Computed values

r2SCAN predicts that CoCuAl₆ in P6̄m2 has a lattice constant a of 4.210 Å, a lattice constant c of 7.496 Å, a density of 4.104 g/cm³ and a mean distance to the nearest neighbour of 2.432 Å.
PBEsol+SOC predicts that SrCo₃B in Imma has a net moment of 0.68 μB per atom.
HSE06 predicts that BeMg₇S₆Se₂ in P3m1 has an energy of formation of -1.41 eV per atom.
HSE06@PBE gives SnGeSi4N8 in Pm (+1% uniaxial strain along [100]) a calculated smallest direct gap of 4.318 eV.
r2SCAN gives Sc₃PtMn₂ in P4/mmm a transverse speed of sound in a polycrystal of 2.448 km/s and an elastic Debye temperature of 306.5 K.
rVV10 gives Nb₃S₂ in I4/mmm a bulk modulus of 76 GPa.
HSE06 gives In₂Ga₃Al₃As₈ in P3m1 (ordered, space group P3m1, 0% unlike pairs) an energy of formation of -0.48 eV per atom.
PBEsol gives SrFeAlSe4 in P4/nbm (at 3 GPa) a change in volume of -7.582 %.
HSE06+D3(BJ) predicts that C₆H₁₂AgN₂O₈ in P1̄ (pressure: 2 GPa) (remark: doubtful: the average over energy may be far from the value at the Fermi level itself, and can even change the other way) has a density of states within about 0.4 eV of the Fermi level of 0.096 states/eV per atom.
MACE-MPA-0 (machine-learned potential) predicts that MnFe₂PdNi₂ in P4mm has a lowest optical phonon at the zone centre (negative if imaginary) of 85.44 cm⁻¹.
PBEsol gives Ni₂GeO₄ (nickel germanate) in Fd3̄m (+3% strain along the [110] axis, no transverse cell relaxation) a calculated band gap of 0.52 eV.
PBEsol predicts that perovskite KZnF3 in Pm-3m (+2.4% biaxial strain in the (110) plane, other dimensions held) has a mean distance to the nearest neighbour of 2.222 Å, a shortest distance from K to its first shell of neighbours of 2.870 Å and a longest distance from K to its first shell of neighbours of 2.938 Å.
PBEsol gives Ba₂SrTi₃O₉ in Cm a volume of 12.4 Å³ per atom.
rev-vdW-DF2 predicts that AsNS2F6 in C2/m (at 8 GPa) has a volume of 12.4 Å³ per atom.
HSE06+D3(BJ) gives Zr₃S₄Te₂ in P3m1 (pressure: 6 GPa) a density of states within about 0.2 eV of the Fermi level of 0.158 states/eV per atom.
LAK predicts that SnPtS₄ in Pma2 (remark: doubtful: it includes the strain energy of another functional's geometry) has an energy relative to the Imma order of -12.92 meV/atom.